CSi3 (R3m) by DFT (r2SCAN) => density 2.733 g/cm³, mean distance to the nearest neighbour 2.021 Å, lattice constant a 3.391 Å, lattice constant c 17.63 Å, mean distance from the C site to its 4 nearest neighbours 2.004 Å
L12 LaSn<sub>3</sub> (Pm-3m, no. 221) by DFT (LDA) (remark: doubtful) => density of states within about 0.4 eV of the Fermi level 0.526 states/eV per atom
NaCl-type BaS, (001)-plane biaxial strain: -0.5% by r²SCAN+D3(BJ) (remark: doubtful) => mean electron effective mass 0.42 m_e
ZrVC<sub>2</sub> (P4/mmm, no. 123) by PET-OMAD-S (machine-learned potential) (remark: without LO-TO splitting) => highest zone-center phonon frequency 721 cm-1